Computed values

| compound | symmetry | method | shear modulus of elasticity [GPa] | E [GPa] | negative ratio of transverse to axial strain | D_calc [g/cc] | K [GPa] | universal anisotropic index | experiment |
|---|---|---|---|---|---|---|---|---|---|
| MgCu2In2 | P-3m1, no. 164 | r2SCAN | 46.0 | 116 | 0.26 | 6.94 | 78.0 | 0.54 | - |
| BaGe2S5 | Fd-3m, no. 227 | r2SCAN+rVV10 | 16.0 | 41.6 | 0.30 | 3.53 | 33.9 | 0.49 | density 3.48 g/cm³ (cubic) |
| LiO2 | Pbca | r2SCAN | 27.5 | 71.2 | 0.29 | 2.29 | 56.9 | 1.9 | - |
| Y2In3Sn3 | Pmmm, no. 47 | r2SCAN | 19.2 | 52.2 | 0.36 | 7.21 | 62.0 | 0.43 | - |
| Ca4Ir7As6 | Im-3m, no. 229 | r2SCAN | 76.8 | 196 | 0.28 | 11.2 | 145 | 0.26 | - |
| V3WMn2 | P4/mmm, no. 123 | r2SCAN | 103 | 243 | 0.18 | 9.01 | 128 | 0.05 | - |
| MnPtAl | P6_3/mmc, no. 194 | r2SCAN | 54.6 | 146 | 0.34 | 10.3 | 151 | 1.1 | - |
| Mg2(PO4)Cl | Pna2_1, no. 33 | r2SCAN | 38.6 | 100 | 0.30 | 2.85 | 81.5 | 0.32 | - |
| Y3Pt3Al8 | C2/m | r2SCAN | 58.0 | 149 | 0.28 | 6.95 | 114 | 0.71 | - |
| Ca5InAl5 | P-6m2, no. 187 | r2SCAN | 25.9 | 65.0 | 0.25 | 2.67 | 44.0 | 0.54 | - |
| BaCuSbSe3 | P2_1/m, no. 11 | r2SCAN+rVV10 | 25.7 | 65.2 | 0.27 | 5.76 | 46.0 | 0.64 | - |
| MnPtZn | Imm2 | r2SCAN | 60.3 | 160 | 0.32 | 12.1 | 152 | 1.3 | - |